Compound; Symmetry; Case; Theory; Remark; Result
Ag₄Al₃; R3m; -; DFT-HSE06; doubtful; density of states within about 0.2 eV of the Fermi level 0.189 states/eV per atom
Li₄ZnN₂; R3̄m; neutral Li_{Zn}, 28-atom cell; DD-PBE0; -; theoretical gap between filled and empty levels 0.000 eV